When Sc2AsTe [R3m] is calculated with r²SCAN, the Sc–As nearest-neighbor distance is 2.67 Å and the Sc–Te nearest-neighbor distance is 2.99 Å.
We ran r²SCAN on Rh4TiZr2As4 [Pm] and found that its D(EF) is 0.73 per eV per atom.
When PdTeSe2 [P2/c] is calculated with r²SCAN, the unscreened plasma energy of the conduction electrons is 4.60 eV, the minimum Drude plasma frequency over polarization directions is 3.50 eV, the energy of the lowest plasmon mode is 5.50 eV, the −ε1/ε2 at 633 nm is 0.57, the solar absorptance αs (opaque) is 34 % and the light transmittance τv of a 10 nm layer is 27 %.
We ran r²SCAN on AgNa2RbF8 [P-1] and found that its [110]-direction electron mass is 3.8 m0.
We ran r²SCAN on CuNi2Ca [R3m] and found that its mean atoms-in-molecules (AIM) charge on Ca is 1.39 e, its mean atoms-in-molecules (AIM) charge on Ni is -0.48 e and its mean atoms-in-molecules (AIM) charge on Cu is -0.43 e.
When LiSr2Co2N3 [C2/c] is calculated with r²SCAN, the hole effective mass mh* at 3° to the [10−1] axis is 0.61 m0, the hole effective mass along the b axis is 5.6 m0 and the hole effective mass along [101] is 23 m0.
When VTiInF6 [C2/c] is calculated with r²SCAN+U, the mean atoms-in-molecules (AIM) charge on In is 0.99 e, the mean atoms-in-molecules (AIM) charge on Ti is 2.19 e, the mean atoms-in-molecules (AIM) charge on V is 1.62 e and the mean atoms-in-molecules (AIM) charge on F is -0.80 e.
When YAuP2 [P4/nmm] is calculated with r²SCAN, the mean atoms-in-molecules (AIM) charge on Y is 1.82 e, the mean atoms-in-molecules (AIM) charge on Au is -0.19 e and the mean atoms-in-molecules (AIM) charge on P is -0.81 e.